a regular Si-N bond near the interface of nitrided SiO2 on the polar faces of 4H-SiC, 0.3 Å into the amorphous SiO2 from interface 1, the Si face, (0001), of 4H-SiC against nitrided SiO2, total charge 0, reaction: among the atoms of Si-N + HCl, a step that breaks Si-C and Cl-H and forms Si-Cl, Si-C and N-H
functional: HSE06 + transition-state theory with a kT/h prefactor
remark: one path at one site in one model; a more direct path may be much lower; more than one step, with one saddle converged; the reactants have a lower arrangement; not checked against measurements
lg(kf/s⁻¹), ZPE-corrected, at 125 °C: 9.1
lg(kf/s⁻¹), ZPE-corrected, at 400 °C: 10.9